Computed values

According to r2SCAN meta-GGA, Ru(In) in bixbyite indium sesquioxide (on the In site with 6 O neighbours at a mean 2.18 Å, net spin 3 μB at charge +2 and 2 μB at charge +1) (remark: the host also self-traps holes; such barriers missed their lab check, and real ones can be far lower) has a classical activation energy for hole capture at charge +1, from the CC diagram of 0.06 eV and an Eb (Marcus), hole capture, q = +1 of 0.05 eV.